First-principles data

Ge<sub>0.875</sub>V<sub>0.125</sub>S [No. 62], substitutionally disordered alloy; r2SCAN+rVV10 (remark: The cell didn't keep the structure that is given, since its layers have bonded to each other (one V-S contact between them has closed from 3.18 to 2.51 Å), so its values are those of a distorted form); site-averaged size of the atomic-sphere spin moment on vanadium: 2.28 μ_B
Sn<sub>0.938</sub>Rh<sub>0.062</sub>S [No. 62], substitutionally disordered alloy; r2SCAN+rVV10 (remark: The cell didn't keep the structure that is given, since its layers have bonded to each other (one Rh-S contact between them has closed from 3.23 to 2.38 Å), so its values are those of a distorted form); site-averaged size of the atomic-sphere spin moment on rhodium: 0.51 μ_B
(Fe<sub>0.25</sub>Cr<sub>0.75</sub>)<sub>2</sub>O<sub>3</sub> [No. 167], substitutionally disordered alloy; r2SCAN+U; site-averaged size of the atomic-sphere spin moment on chromium: 2.40 μ_B; site-averaged size of the atomic-sphere spin moment on iron: 3.92 μ_B; site-averaged size of the atomic-sphere spin moment on oxygen: 0.05 μ_B